DFT results

2H-SnS2 (P-3m1), -4.5% biaxial strain in the (0001) plane / LDA / elastic strain energy: 48.07 meV per atom / mean in-plane stress (negative in compression): -8.428 GPa
ordered RbGaSi₀.₅Ge₀.₅ (P-6m2), +3% biaxial strain in the (0001) plane, other dimensions held / LDA / elastic strain energy: 18.88 meV per atom / mean in-plane stress (negative in compression): 3.147 GPa